Calculated properties

anatase TiO2 (I41/amd), substitutional vanadium on the Ti site, Q = -1, S = 1, pseudo-C2v symmetry
functional: PBEsol on HSE06 geometries
integrated spin density summed over all O sites: 0.04 electrons
integrated spin density summed over all Ti sites: 0.52 electrons
integrated spin density summed over all V sites: 1.44 electrons

tetragonal SrTiO3 (I4/mcm), Ru_Ti defect, spin-1 center in the +2 charge state, symmetry close to C1
functional: HSE06
remark: some of the distortion may be the host's own
integrated spin density summed over all O sites: 0.69 electrons
integrated spin density summed over all Ru sites: 1.30 electrons
integrated spin density summed over all Sr sites: 0.01 electrons
integrated spin density summed over all Ti sites: 0.00 electrons

cubic Y2O3, Zr_Y–V_Y complex, -1 charge state, spin-1/2, at Y sites with 6 and 6 O neighbors at average distances of 2.28 and 2.28 Å respectively, near-C1 symmetry
functional: HSE06
remark: this charge is never the stable one
integrated spin density summed over all O sites: 1.02 electrons
integrated spin density summed over all Y sites: -0.02 electrons
integrated spin density summed over all Zr sites: 0.00 electrons